Simulation summary

tetragonal tin disulfide [#87], -1.5% uniaxial strain along [001] by DFT-LDA -> reciprocal of the direction-averaged inverse hole effective mass 0.946 mₑ, strain energy 1.628 meV per atom, uniaxial stress (tension positive) -1.339 GPa